CoO₁₂P₃TiZn (space group #161) by r²SCAN+U => u_rms of P along c at 298 K 0.078 Å, rms thermal displacement of P atoms normal to the c axis at 298 K 0.067 Å, u_rms of O along c at 298 K 0.103 Å, rms thermal displacement of O atoms normal to the c axis at 298 K 0.101 Å
H₂LiNSr₂ (space group #62) by r2SCAN => rms vibrational amplitude of Li in the a direction at 298 K 0.136 Å, rms displacement of Li along the b axis at 298 K 0.140 Å, u_rms of Li along c at 298 K 0.127 Å, rms vibrational amplitude of Sr in the a direction at 298 K 0.093 Å, rms displacement of Sr along the b axis at 298 K 0.090 Å, u_rms of Sr along c at 298 K 0.121 Å
CaSiSr (space group #62) by r2SCAN => rms vibrational amplitude of Si in the a direction at 298 K 0.107 Å, rms displacement of Si along the b axis at 298 K 0.102 Å, u_rms of Si along c at 298 K 0.104 Å
Ba₂Ge₂MnO₇ (space group #113) by r²SCAN+U => u_rms of O along c at 298 K 0.098 Å, rms thermal displacement of O atoms normal to the c axis at 298 K 0.115 Å
CH5ClNO3PZn (space group P21/c) by r²SCAN+rVV10 => rms vibrational amplitude of N in the a direction at 298 K 0.125 Å, rms displacement of N along the b axis at 298 K 0.149 Å, u_rms of N along c at 298 K 0.134 Å, rms vibrational amplitude of H in the a direction at 298 K 0.196 Å, rms displacement of H along the b axis at 298 K 0.211 Å, u_rms of H along c at 298 K 0.199 Å
Cl₁₀K₄ORu₂ (space group #139) by r²SCAN+rVV10 => u_rms of Cl along c at 298 K 0.148 Å, rms thermal displacement of Cl atoms normal to the c axis at 298 K 0.146 Å
Br₆HfV (space group #162) by r²SCAN+U+rVV10 => u_rms of Hf along c at 298 K 0.122 Å, rms thermal displacement of Hf atoms normal to the c axis at 298 K 0.136 Å, u_rms of V along c at 298 K 0.126 Å, rms thermal displacement of V atoms normal to the c axis at 298 K 0.140 Å, u_rms of Br along c at 298 K 0.149 Å, rms thermal displacement of Br atoms normal to the c axis at 298 K 0.159 Å
N₃Ti₄ (space group #65) by r2SCAN => rms vibrational amplitude of Ti in the a direction at 298 K 0.057 Å, rms displacement of Ti along the b axis at 298 K 0.055 Å, u_rms of Ti along c at 298 K 0.056 Å, rms vibrational amplitude of N in the a direction at 298 K 0.061 Å, rms displacement of N along the b axis at 298 K 0.060 Å, u_rms of N along c at 298 K 0.058 Å
As₃Sr₂Zn₂ (space group #12) by r2SCAN => rms vibrational amplitude of As in the a direction at 298 K 0.090 Å, rms displacement of As along the b axis at 298 K 0.091 Å, u_rms of As along c at 298 K 0.087 Å
B₄S₇Sr (space group #31) by r2SCAN => rms vibrational amplitude of Sr in the a direction at 298 K 0.118 Å, rms displacement of Sr along the b axis at 298 K 0.112 Å, u_rms of Sr along c at 298 K 0.118 Å, rms vibrational amplitude of B in the a direction at 298 K 0.077 Å, rms displacement of B along the b axis at 298 K 0.077 Å, u_rms of B along c at 298 K 0.077 Å
BaBr₆Th (space group #51) by r²SCAN+rVV10 => rms vibrational amplitude of Br in the a direction at 298 K 0.129 Å, rms displacement of Br along the b axis at 298 K 0.126 Å, u_rms of Br along c at 298 K 0.125 Å
Ca₂O₈Sn₃ (space group #186) by r2SCAN => u_rms of Ca along c at 298 K 0.096 Å, rms thermal displacement of Ca atoms normal to the c axis at 298 K 0.082 Å, u_rms of Sn along c at 298 K 0.088 Å, rms thermal displacement of Sn atoms normal to the c axis at 298 K 0.062 Å, u_rms of O along c at 298 K 0.099 Å, rms thermal displacement of O atoms normal to the c axis at 298 K 0.082 Å
Cs₂Ge₃HfO₉ (space group #176) by r2SCAN => u_rms of O along c at 298 K 0.129 Å, rms thermal displacement of O atoms normal to the c axis at 298 K 0.112 Å
AsCaO₆Ta (space group #163) by r2SCAN => u_rms of O along c at 298 K 0.087 Å, rms thermal displacement of O atoms normal to the c axis at 298 K 0.081 Å
Ba₃CaO₆Pd (space group #167) by r2SCAN => u_rms of Ba along c at 298 K 0.081 Å, rms thermal displacement of Ba atoms normal to the c axis at 298 K 0.079 Å, u_rms of Ca along c at 298 K 0.068 Å, rms thermal displacement of Ca atoms normal to the c axis at 298 K 0.077 Å, u_rms of Pd along c at 298 K 0.057 Å, rms thermal displacement of Pd atoms normal to the c axis at 298 K 0.061 Å
BaGd2PtO5 (space group P4/mbm) by r2SCAN => u_rms of O along c at 298 K 0.087 Å, rms thermal displacement of O atoms normal to the c axis at 298 K 0.095 Å